Calculated properties

According to RPBE + transition-state theory with a kT/h prefactor, a near-interface Ge dangling-bond defect backed by one Ge and two Si at SiO2 on relaxed Si0.5Ge0.5(001) (0.9 Å into the Si0.5Ge0.5 from interface 1, total charge 0, reaction: Ge-H → H in one of that atom's back bonds) (remark: one path at one site in one model; the products have a lower arrangement; the same calculation in HSE06 missed its lab check) has a base-10 logarithm of the reverse rate constant (s⁻¹) including zero-point energy at 125 °C of 10.4 and a base-10 logarithm of the reverse rate constant (s⁻¹) including zero-point energy at 400 °C of 11.6.
At the r2SCAN+rVV10 + transition-state theory with a kT/h prefactor level, Si dangling bond back-bonded to one Ge, one O and one Si near the interface of HfO2/SiO2 on Si0.5Ge0.5(001) pseudomorphically strained to Si (0.4 Å into the Si0.5Ge0.5 from interface 4, the lower (001) face of Si0.5Ge0.5 against SiO2, total charge 0, reaction: Si-H + H2O → Si-OH + H2) (remark: one path at one site in one model; the products have a lower arrangement; not checked against measurements) shows a base-10 logarithm of the reverse rate constant (s⁻¹) including zero-point energy at 125 °C of -4.9 and a base-10 logarithm of the reverse rate constant (s⁻¹) including zero-point energy at 400 °C of 2.6.
According to HISS + transition-state theory with a kT/h prefactor, vacant O site near the boundary between non-crystalline Hf0.5Zr0.5O2 and non-crystalline SiO2 (1.2 Å into the amorphous Hf0.5Zr0.5O2 from interface 1, total charge 0, reaction: the O vacancy + H2 → 2 H on its cations) (remark: one path at one site in one model; may include a change elsewhere in the stack; not checked against measurements) has a base-10 logarithm of the reverse rate constant (s⁻¹) including zero-point energy at 125 °C of -13.7 and a base-10 logarithm of the reverse rate constant (s⁻¹) including zero-point energy at 400 °C of -2.6.
At the HISS + transition-state theory with a kT/h prefactor level, a near-interface Si dangling bond with three C back-bonds at nitrided SiO2 on polar-face 4H-SiC (0.7 Å into the 4H-SiC from interface 1, the Si face, (0001), of 4H-SiC against nitrided SiO2, total charge 0, reaction: Si• + NH3 → Si-NH2 + H) (remark: one path at one site in one model; the bonds that change differ from those named; not checked against measurements) shows a base-10 logarithm of the reverse rate constant (s⁻¹) including zero-point energy at 125 °C of 6.2 and a base-10 logarithm of the reverse rate constant (s⁻¹) including zero-point energy at 400 °C of 9.2.
According to r2SCAN+rVV10 + transition-state theory with a kT/h prefactor, a Si dangling bond (backed by three O) near the interface of SiO2 on Si0.75Ge0.25(001) strained to Si (3.6 Å into the amorphous SiO2 from interface 2, total charge 0, reaction: Si-H + H2S → Si-SH + H2) (remark: one path at one site in one model; the products have a lower arrangement; not checked against measurements) has a base-10 logarithm of the reverse rate constant (s⁻¹) including zero-point energy at 125 °C of -11.7 and a base-10 logarithm of the reverse rate constant (s⁻¹) including zero-point energy at 400 °C of -1.4.
According to HISS + transition-state theory with a kT/h prefactor, a regular O atom near the interface of amorphous SiO2 on rutile SnO2(101) (0.3 Å into the rutile SnO2 from interface 1, total charge +1, reaction: O-H → H on another O, sought towards the channel's middle) (remark: one path at one site in one model; not checked against measurements) has a base-10 logarithm of the reverse rate constant (s⁻¹) including zero-point energy at 125 °C of -1.4 and a base-10 logarithm of the reverse rate constant (s⁻¹) including zero-point energy at 400 °C of 4.7.
According to HISS + transition-state theory with a kT/h prefactor, a Ge dangling bond backed by two Ge atoms and one Si atom near the interface of SiO2 on Si0.25Ge0.75(001) at its own lattice constant (0.5 Å into the Si0.25Ge0.75 from interface 2, total charge 0, reaction: Ge• + HCl → Ge-Cl + H) (remark: one path at one site in one model; the released atom ends up bonded, not free; an end point may not be fully relaxed; more than one step, with one saddle converged; not checked against measurements) has a base-10 logarithm of the reverse rate constant (s⁻¹) including zero-point energy at 125 °C of -2.6 and a base-10 logarithm of the reverse rate constant (s⁻¹) including zero-point energy at 400 °C of 4.0.
At the RPBE + transition-state theory with a kT/h prefactor level, an O vacancy near the o-HfO2(100)/a-SiO2 interface (5.0 Å into the amorphous SiO2 from interface 1, total charge 0, reaction: Si-Si + H2O → Si-OH + H-Si) (remark: one path at one site in one model; may include a change elsewhere in the stack; the products have a lower arrangement; not checked against measurements) shows a base-10 logarithm of the reverse rate constant (s⁻¹) including zero-point energy at 125 °C of -15.9 and a base-10 logarithm of the reverse rate constant (s⁻¹) including zero-point energy at 400 °C of -3.9.